At the r2SCAN+rVV10 level, Y4Ni3Bi8 (space group P-4m2) shows a D(E$_{F}$) with spin-orbit interaction of 0.50 per eV per atom.
According to r2SCAN meta-GGA, tetragonal SnNi$_{2}$Zr$_{2}$ (space group P4/mbm, #127) has a D(E$_{F}$) with spin-orbit interaction of 0.46 per eV per atom.
At the r2SCAN meta-GGA level, monoclinic Pt$_{2}$Ni$_{8}$Fe (space group C2/m, #12) shows a D(E$_{F}$) with spin-orbit interaction of 0.82 per eV per atom and an E$_{coh}$ (SOC) of 4.76 eV atom⁻¹.
According to r2SCAN meta-GGA, orthorhombic Ta$_{4}$LaGe$_{2}$ (space group Cmmm, #65) has a D(E$_{F}$) with spin-orbit interaction of 0.62 per eV per atom.
At the r2SCAN meta-GGA level, LaPtAu (space group Imm2) shows a D(E$_{F}$) with spin-orbit interaction of 0.51 per eV per atom.
At the r2SCAN+rVV10 level, hexagonal Bi$_{7}$Sn$_{2}$In$_{12}$ (space group P$\bar{6}$, #174) shows a D(E$_{F}$) with spin-orbit interaction of 0.41 per eV per atom.
According to r2SCAN meta-GGA, tetragonal Au$_{5}$Ta (space group P4/mmm, #123) has a D(E$_{F}$) with spin-orbit interaction of 0.45 per eV per atom.
According to r2SCAN+rVV10, monoclinic PaPb$_{2}$Rb$_{2}$S$_{6}$ (space group C2/m, #12) has a D(E$_{F}$) with spin-orbit interaction of 0.48 per eV per atom.
At the r2SCAN meta-GGA level, hexagonal GaHf$_{4}$C$_{3}$ (space group P6$_{3}$/mmc, #194) shows a D(E$_{F}$) with spin-orbit interaction of 0.15 per eV per atom.
At the r2SCAN meta-GGA level, Au2AlSn2 (space group Cmc21) shows a D(E$_{F}$) with spin-orbit interaction of 0.27 per eV per atom.
At the r2SCAN meta-GGA level, orthorhombic Pt$_{6}$NiSb (space group Fmmm, #69) shows a D(E$_{F}$) with spin-orbit interaction of 0.88 per eV per atom.
According to r2SCAN meta-GGA, tetragonal ZnIr$_{5}$Mg$_{2}$B$_{2}$ (space group P4/mbm, #127) has a D(E$_{F}$) with spin-orbit interaction of 0.33 per eV per atom and an E$_{coh}$ (SOC) of 5.41 eV atom⁻¹.
At the r2SCAN meta-GGA level, triclinic Pt$_{4}$PdSb (space group P$\bar{1}$, #2) shows a D(E$_{F}$) with spin-orbit interaction of 0.72 per eV per atom.
According to r2SCAN meta-GGA, orthorhombic Ir$_{2}$Ni$_{3}$Co (space group Fddd, #70) has a D(E$_{F}$) with spin-orbit interaction of 0.95 per eV per atom and an E$_{coh}$ (SOC) of 5.17 eV atom⁻¹.
At the r2SCAN meta-GGA level, tetragonal Sn$_{2}$In$_{6}$RhLa$_{2}$ (space group P4/mmm, #123) shows a D(E$_{F}$) with spin-orbit interaction of 0.38 per eV per atom.
At the r2SCAN meta-GGA level, orthorhombic Al$_{4}$Au$_{4}$Pd$_{3}$ (space group Immm, #71) shows a D(E$_{F}$) with spin-orbit interaction of 0.26 per eV per atom.
At the r2SCAN meta-GGA level, Ti5TaRh2 (space group I4/mmm) shows a D(E$_{F}$) with spin-orbit interaction of 0.77 per eV per atom and an E$_{coh}$ (SOC) of 5.56 eV atom⁻¹.
According to r2SCAN meta-GGA, orthorhombic SnRu$_{4}$Ta$_{3}$ (space group Pmmm, #47) has a D(E$_{F}$) with spin-orbit interaction of 0.77 per eV per atom.
At the r2SCAN meta-GGA level, tetragonal AgPt$_{3}$Zr$_{8}$ (space group P4/mmm, #123) shows a D(E$_{F}$) with spin-orbit interaction of 0.49 per eV per atom.
At the r2SCAN meta-GGA level, Ca4Rh7Bi6 (space group Im-3m) shows a D(E$_{F}$) with spin-orbit interaction of 0.37 per eV per atom.
According to r2SCAN meta-GGA, HfTa2AlC2 (space group P63/mmc) has a D(E$_{F}$) with spin-orbit interaction of 0.24 per eV per atom and an E$_{coh}$ (SOC) of 7.41 eV atom⁻¹.
At the r2SCAN meta-GGA level, EuNpP2 (space group R-3m) shows a D(E$_{F}$) with spin-orbit interaction of 1.36 per eV per atom.
According to r2SCAN+rVV10, orthorhombic SnHfCuS$_{3}$ (space group Pmma, #51) has a D(E$_{F}$) with spin-orbit interaction of 0.21 per eV per atom.
At the r2SCAN meta-GGA level, orthorhombic Ru$_{6}$Ta$_{5}$Ge (space group Immm, #71) shows a D(E$_{F}$) with spin-orbit interaction of 0.75 per eV per atom.
According to r2SCAN meta-GGA, orthorhombic AlPt$_{2}$Sr$_{2}$ (space group Immm, #71) has a D(E$_{F}$) with spin-orbit interaction of 0.37 per eV per atom.
According to r2SCAN meta-GGA, tetragonal CuPt$_{6}$Zr (space group P4/mmm, #123) has a D(E$_{F}$) with spin-orbit interaction of 0.86 per eV per atom and an E$_{coh}$ (SOC) of 5.66 eV atom⁻¹.
According to r2SCAN meta-GGA, tetragonal GaAu$_{2}$BaGe (space group P4/nmm, #129) has a D(E$_{F}$) with spin-orbit interaction of 0.44 per eV per atom.
According to r2SCAN meta-GGA, Tl-1212 Cu$_{2}$CaSr$_{2}$TlO$_{7}$ has a D(E$_{F}$) with spin-orbit interaction of 0.15 per eV per atom.
According to r2SCAN meta-GGA, tetragonal AlPt$_{9}$Hf$_{2}$ (space group P4/mmm, #123) has a D(E$_{F}$) with spin-orbit interaction of 0.35 per eV per atom and an E$_{coh}$ (SOC) of 6.15 eV atom⁻¹.
According to r2SCAN+rVV10, orthorhombic Bi$_{2}$SnIn$_{6}$ (space group Amm2, #38) has a D(E$_{F}$) with spin-orbit interaction of 0.43 per eV per atom.
According to r2SCAN meta-GGA, orthorhombic NiY$_{2}$Sb (space group Pnma, #62) has a D(E$_{F}$) with spin-orbit interaction of 0.77 per eV per atom.
At the r2SCAN meta-GGA level, rhombohedral V$_{8}$TaZr$_{3}$ (space group R3m, #160) shows a D(E$_{F}$) with spin-orbit interaction of 1.50 per eV per atom and an E$_{coh}$ (SOC) of 5.07 eV atom⁻¹.